polar Pca2₁ phase of HfO2 with 3.12 cat.% Sr and compensating vacancies on 1.56% of O sites, (111) film, +1% biaxial strain, one Hf31SrO63 SQS
functional: r2SCAN+rVV10
effective number of nearest neighbors of Sr: 6.3
mean bond length around Sr: 2.442 Å
effective number of nearest neighbors of Hf: 6.6
mean bond length around Hf: 2.134 Å
effective number of nearest neighbors of O: 3.3
mean bond length around O: 2.135 Å

gas-phase reaction MoO2Br2 + Si(OOH)(OSiH3)3 → MoO(OOSi(OSiH3)3)(OH)Br2, second reactant: a molecular model of a hydroperoxide; surface modeled: silica
functional: ωB97X-D3(BJ)
remark: the new group bends back onto the metal, which a surface may not allow
q_Hirshfeld(Mo) in the product: 0.85 e

polar Pca2₁ phase of HfO2 with 3.12 cat.% Mg and compensating vacancies on 1.56% of O sites, (111) film, +3% biaxial strain, one Hf31MgO63 SQS
functional: LDA
remark: not checked against measurements
a-axis lattice parameter: 5.236 Å
b: 5.042 Å
c-axis lattice parameter: 5.048 Å

orthorhombic Ge5Y3, r2SCAN cell and atomic positions, with b > c > a
functional: r2SCAN with spin–orbit coupling + Boltzmann transport with a constant mean free path
remark: not checked against measurements
relative resistivity change in a transverse magnetic field (orbital effect, averaged over three axes, B times mean free path of 100 T nm): 3.5 %
relative resistivity change in a transverse magnetic field (orbital effect, averaged over three axes, B times mean free path of 1000 T nm): 75 %
orbital magnetoresistance with field parallel to current (average of three axes, B times mean free path = 100 T nm): 1.2 %
orbital magnetoresistance with field parallel to current (average of three axes, B times mean free path = 1000 T nm): 16 %

bare Ru(0001) versus amorphous Ta2O5 with 4.7 OH per nm², initial uptake of bis(cyclopentadienyl)ruthenium with no inhibitor, precursor at 10 Pa
functional: transition-state theory on optB88-vdW//r2SCAN+rVV10 (no better than guessing on published processes)
remark: r2SCAN+rVV10 missed its lab check on sticking probabilities; first steps on ideal surfaces, not a film's selectivity; one patch of a glass that a learned potential made; the slab has a lower form; this approach missed its lab check on selectivity; uptake on Ru(0001) may be too high
log10 uptake rate on Ru(0001) minus log10 uptake rate on Ta2O5 at 250 °C: 9.3
log10 uptake rate on Ru(0001) minus log10 uptake rate on Ta2O5 at 350 °C: 7.8

gas-phase reaction HfCl(OiPr)3 → HfCl(OiPr)2 + OiPr
functional: r2SCAN-D4//PBE0-D3(BJ)
remark: not checked against measurements
bond dissociation enthalpy (BDE) at 298 K: 481.8 kJ/mol

OH⁻-induced Si–Si cleavage of Si(OH)3-SiH3 in water (cluster model for Si), 1 further explicit water, etchant at 1 mol/L, associative path
functional: B3LYP-D4/C-PCM
remark: this method missed its lab check; with so few waters the separated reactants lie too high, so the etchant seems too reactive
Gibbs free energy increase at 25 °C between the two points that define the ωB97M-V barrier: 58.6 kJ/mol

zinc oxide (ZnO), point defect Ni_Zn, defect charge +1, spin moment 3 μB, concentration 1·10²⁰ cm⁻³, neglecting scattering by free electrons and holes
functional: PBEsol (partly with r2SCAN force constants) + T-matrix and Boltzmann transport
remark: the same calculation in r2SCAN missed its lab check on dopants that give free carriers; leaves out scattering by the defect's spin or reorientation; the longest shear waves are probably too slow
mean rate of pure mass-difference scattering of phonons by defects at 0.5 THz: 0.00013 ns⁻¹
mean rate of pure mass-difference scattering of phonons by defects at 1 THz: 0.0020 ns⁻¹

corundum (alumina), Vac_O-H_i pair, charge 0, spin 1/2, about C1 symmetry, nucleus: Al with 5 O at 1.85 to 2.07 Å, 2.72 Å from the atom with the most spin
functional: r2SCAN on HSE06 geometries
remark: this charge is never the stable one; the isotropic part lacks core polarization
isotropic ²⁷Al HFCC: 321 MHz
b(²⁷Al) = (A∥ − A_iso)/2: 17.2 MHz

silicon (Si), Sn_Si-Si_i pair, charge +1, spin 1/2, about Cs symmetry, nucleus: Si with 4 Si at 2.38 to 2.39 Å, 2.77 Å from the atom with the most spin
functional: HSE06
remark: this charge is never the stable one; the isotropic part lacks core polarization
²⁹Si isotropic hyperfine coupling constant: -102 MHz
axial component b of the ²⁹Si hyperfine tensor (A∥ = a + 2b): 0.61 MHz

gas-phase reaction MoHBr4 → MoBr3 + HBr
functional: transition-state theory on PBE0-D3(BJ)
remark: not checked against measurements; the products need a change of spin
log10[k∞(200 °C)/s⁻¹]: 2.2
log10[k∞(300 °C)/s⁻¹]: 4.3
log10[k∞(400 °C)/s⁻¹]: 5.7

amorphous In-Ga-Zn oxide (In:Ga:Zn = 1:3:2), O atom (neighbours Ga at 1.86 Å (which has 3 O), Ga at 1.88 Å (4 O), Zn at 1.96 Å (4 O); 2.74 Å from the defect) at an O vacancy holding one H (charge 0; as H on metal; the missing O was bonded to 1 Ga and 3 Zn; nearest metals Zn at 1.4 Å, Ga at 1.8 Å, Ga at 3.2 Å, Zn at 3.4 Å and Ga at 3.6 Å)
functional: r2SCAN
remark: a learned potential made the glass; this form is never the stable one in HSE06
spin-up minus spin-down s-electron count in the atomic PAW sphere: 0.006 electrons
np↑ − np↓ within the atomic PAW sphere: 0.051 electrons

monoclinic HfO2 (P21/c), Cd on Hf's site, net spin 0 μB at charge 0 and 1 μB at charge -1
functional: HISS
remark: one charge is never the lowest (negative U); this method missed its lab check
(-/0) defect level above the top of the valence band: 2.03 eV
(-/0) defect level below the bottom of the conduction band: 4.54 eV

gas-phase reaction Ru(cyclo[CHCHCHCHN])(EtCp) + Si(NH2)4 → Ru(NHSi(NH2)3)(EtCp) + cyclo[CHCHCHCHNH], second reactant: a molecular model of an amino group; surface modeled: silicon nitride
functional: PBE0-D3(BJ)//ωB97X-D3(BJ)
remark: not checked against measurements; the saddle lies below the separated products; another of the model's groups binds in the highest saddle, which may lie too low
activation enthalpy at 298 K relative to the separated reactants on the singlet surface: 83.2 kJ/mol

bare Co(0001), ordered monolayer of the carboxylic acid C12H24O2 (R-COOH → RCOO* + ½ H2, R = undecyl)
functional: rev-vdW-DF2
remark: not checked against measurements; a small difference, which magnifies errors
incremental reaction energy per added molecule (3.81 → 4.76 nm⁻², negative if exothermic): -2.0 eV
incremental reaction energy per added molecule (4.76 → 5.44 nm⁻², negative if exothermic): -1.4 eV

the gas-phase ligand exchange TiI4 + SiH2Cl2 → TiClI3 + SiH2ClI
functional: transition-state theory with Eckart tunneling on CCSD(T)//ωB97X-D3(BJ)
remark: not checked against measurements; its basis overbinds saddles with such heavy atoms, so the barrier is probably too low
log10 k_HPL at 100 °C (k in cm³/molecule/s): -29.9
log10 k_HPL at 200 °C (k in cm³/molecule/s): -26.7
log10 k_HPL at 300 °C (k in cm³/molecule/s): -24.5
log10 k_HPL at 400 °C (k in cm³/molecule/s): -22.9